Computed values

Formula, Symmetry, System, Functional, Remark, Result
monoclinic Zn3Cd3S2SeTe3, "Cm, monoclinic", -, LDA+U, doubtful: it includes the strain energy of another functional's geometry, energy of mixing from Cd6S2SeTe3 and Zn6S2SeTe3 in the Cm structure 1.583 meV/atom
trigonal Fe2Co2PtNi, "P-3m1, trigonal", "(10-10) facet, 14.0 Å thick layer", BEEF-vdW, doubtful: it includes the strain energy of another functional's geometry, surface energy 2.07 J/m²
tetragonal Ti2MnIn, "P4/mmm, tetragonal", "(110) facet, 4.3 Å thick layer", DFT-HSE06, -, work function 4.45 eV
Ti3Fe2Al, P4/mmm, -, EAM (force field), doubtful: it relaxed to a cell whose proportions differ from the given one's by over 8%, volume 15.3 Å³ per atom